formula & symmetry & functional & result & experiment \\
\hline
cubic CaSiO3 perovskite & Pm-3m & r2SCAN & density ρ 4.24 g/cm^3; decomposition energy (negative if stable) 195 meV/atom; E$_{coh}$ 6.14 eV atom⁻¹ & density 4.258 g/cm³ (cubic perovskite, zero-pressure value from Birch-Murnaghan fit to high-pressure data, diamond-anvil X-ray diffraction) \\
ScSeBr & Pmmn & r²SCAN+D4 & density ρ 4.17 g/cm^3; decomposition energy (negative if stable) 3 meV/atom & - \\
ThSiSe & I4/mmm & r2SCAN & density ρ 7.92 g/cm^3; decomposition energy (negative if stable) -19 meV/atom; E$_{coh}$ 5.73 eV atom⁻¹; DOS at E$_{F}$ 0.13 per eV per atom & ThSiSe (tetragonal, P4/nmm): density 7.96 g/cm³ (directly measured density) \\
Rb$_{2}$SrP$_{2}$O$_{7}$ & C2/c & r2SCAN & density ρ 3.68 g/cm^3; decomposition energy (negative if stable) -23 meV/atom; E$_{coh}$ 5.22 eV atom⁻¹ & - \\
CaY2H4O2 & P-3m1 & r2SCAN & density ρ 3.76 g/cm^3; E$_{coh}$ 4.68 eV atom⁻¹ & - \\
Li$_{4}$Ba$_{3}$Sb$_{4}$ & Immm & r2SCAN & density ρ 4.81 g/cm^3; decomposition energy (negative if stable) -8 meV/atom; E$_{coh}$ 3.12 eV atom⁻¹; DOS at E$_{F}$ 0.05 per eV per atom & - \\
CsRbMg2H6 & Fm-3m & r2SCAN & density ρ 3.12 g/cm^3; E$_{coh}$ 2.19 eV atom⁻¹ & - \\
Rb$_{2}$Be$_{2}$O$_{3}$ & P2$_{1}$/c & r²SCAN+rVV10 & density ρ 3.22 g/cm^3; decomposition energy (negative if stable) 54 meV/atom; E$_{coh}$ 4.84 eV atom⁻¹ & - \\